Computed values

| compound | space group | system | theory | remark | result |
|---|---|---|---|---|---|
| magnesium thallium cobalt fluoride MgTl₂CoF₆ | Fm3̄m, no. 225 | Ga replacing Co (GaCo), site fraction 1/4 | PBEsol+DMFT | - | largest lasting moment of a d shell in the paramagnet 2.960 μB; largest instantaneous moment of a d shell 2.968 μB |
| Pt₄NiCuAl₉ intermetallic | Cm, no. 8 | neutral Pt vacancy (VPt) (site 1 of 4), 45-atom cell, chemical potentials of the pure elements | vdW-DF2 | doubtful: it includes the strain energy of another functional's geometry | defect formation energy 1.1 eV |
| BaSrZr₂As₄O₁₆ | C2/m, no. 12 | - | MACE-MPA-0 (machine-learned potential) | doubtful: the cell and its end members may not have kept one structure | energy of mixing from BaZrAs2O8 and SrZrAs2O8 in the C2/m structure 4.146 meV/atom |
| Heusler NbNi2Ga | Fm-3m | (110) surface, 8.4 Å film | vdW-DF-cx | - | density of states within about 0.2 eV of the Fermi level 0.783 states/eV per atom |
| Ag₆InAl intermetallic | R3̄, no. 148 | - | HSEsol | - | density of states within about 0.2 eV of the Fermi level 0.208 states/eV per atom |
| CaMg₃Zn intermetallic | P2₁/m, no. 11 | - | vdW-DF-cx | doubtful: it relaxed to a cell whose proportions differ from the given one's by over 8% | energy of formation -0.1 eV/atom |
| magnesium cobalt germanide MgCoGe | P4/nmm, no. 129 | (100) face, d_slab = 9.6 Å | DFT (r2SCAN) | - | mean distance to the nearest neighbour 2.426 Å; distance between the film's outermost nuclei 8.126 Å; shortest distance between two atoms 2.284 Å |
| Hf₅In intermetallic | P4/mmm, no. 123 | - | r2SCAN-L | - | density of states within about 0.2 eV of the Fermi level 1.087 states/eV per atom |